First-principles data

We ran r2SCAN on Pd6Pt2V (space group #69) and found that its resistivity times mean free path along worst axis is 10.3 ×10⁻¹⁶ Ω m². When RbAgBiF5 (space group C2/c) is calculated with r2SCAN, the nearest neighbours (Bi–F) is 2.24 Å, the nearest neighbours (Ag–F) is 2.31 Å and the nearest neighbours (Rb–F) is 2.79 Å. When AlBiO3 (space group #54) is calculated with r2SCAN, the mean Bader charge (Bi) is 1.96 e, the mean Bader charge (Al) is 2.57 e and the mean Bader charge (O) is -1.51 e. We ran r2SCAN on AlGePr (space group #109) and found that its interband ε2 (0.5 eV) is 73, its interband ε2 (0.75 eV) is 58, its interband ε2 (1 eV) is 37, its interband ε2 (1.25 eV) is 26, its interband ε2 (1.5 eV) is 26 and its interband ε2 (2 eV) is 20.